{"compound": "MgSnF4", "space_group": "P-1", "method": "r²SCAN", "shortest Mg–F bond length [Å]": 1.97, "shortest Sn–F bond length [Å]": 2.09}
{"compound": "TiCr2In2S6", "space_group": "C2/m", "method": "r²SCAN", "ΔE_hull [meV atom⁻¹]": 58, "E_coh per atom [eV/atom]": 4.09, "crystallographic density Dx [g/cm3]": 4.09}
{"compound": "Ta6Mo", "space_group": "I4/mmm", "method": "r²SCAN", "DOS at the Fermi level [per eV per atom]": 1.11}
{"compound": "luzonite Ga3AlAs4", "space_group": "P-43m", "method": "r²SCAN", "G-modulus [GPa]": 46.9, "tensile modulus [GPa]": 116, "ν": 0.24, "crystallographic density Dx [g/cm3]": 4.88, "bulk modulus of elasticity [GPa]": 73.2, "Ranganathan–Ostoja-Starzewski anisotropy index": 0.45}
{"compound": "CaRuVO6", "space_group": "P-31c", "method": "r²SCAN", "maximum local spin magnetic moment μ_spin within a sphere [Bohr magnetons]": 1.53}
{"compound": "Rb2Na4Be2O5", "space_group": "P42/mnm", "method": "r²SCAN", "formation energy per atom [eV/atom]": -1.89}
{"compound": "Ir3MnV2", "space_group": "Cmmm", "method": "r²SCAN", "magnetization [T]": 0.18, "spin polarization at the Fermi level [%]": -25}
{"compound": "elpasolite FeKRb2F6", "method": "r2SCAN+U", "occupation n_2p per F atom": 5.8, "band center ε_2p − E_VBM of occupied F states [eV]": -1.98}
{"compound": "La2CoSn2", "space_group": "C2/m", "method": "r²SCAN", "net magnetic moment μ [μB/atom]": 0.00}
{"compound": "ordered BaMg1.5Zn0.5Sn2", "space_group": "P-4m2", "method": "r²SCAN", "real permittivity ε′ at 633 nm": 11, "imaginary dielectric function ε2(633 nm)": 18}
{"compound": "TlBrF", "space_group": "Pm", "method": "r2SCAN+rVV10 shifted to the HSE06 gap", "n(0)": 2.07, "electronic part of the relative permittivity (εel)": 4.30, "real refractive index (589 nm)": 2.20, "long-wavelength birefringence": 0.128, "birefringence at 589 nm": 0.179, "photon energy hν at the 1 per micron onset of direct absorption [eV]": 2.74}
{"compound": "Bi2RhY", "space_group": "P4/nmm", "method": "r2SCAN+rVV10", "net magnetic moment μ [μB/atom]": 0.10}